Calculated properties

Q: What does r2SCAN+rVV10 give for CrP₂Se₆ (R3, No. 146)?
A: The formation energy is -0.28 eV/atom.

Q: What does r2SCAN+rVV10 give for brucite Mg(OH)2 (P-3m1)?
A: The formation energy is -1.91 eV/atom.
In the lab, Mg(OH)2 (P-3m1) shows a formation enthalpy of -924.66 kJ/mol, or -1.9167 eV/atom (298 K).

Q: What does r2SCAN give for AsLiO₆Te (P3̄1c, No. 163)?
A: The formation energy is -1.37 eV/atom.

Task: estimate the r2SCANh result for MgCrF6 (R-3).
Answer: formation energy -3.20 eV/atom

Task: estimate the rev-vdW-DF2 result for AsInTe₃ (Cmc2₁, No. 36).
Answer: formation energy -0.13 eV/atom

Q: What does r2SCAN give for Cr₃Se₈ (R3̄, No. 148)?
A: The formation energy is -0.54 eV/atom.

Q: What does HSE06 give for pyrochlore samarium zirconate?
A: The formation energy is -3.62 eV/atom.
In experiments on it, the formation enthalpy is -4130 kJ/mol (298 K).

Q: What does PBEsol give for B₂ReTi₂ (P4/mbm, No. 127)?
A: The formation energy is -0.88 eV/atom.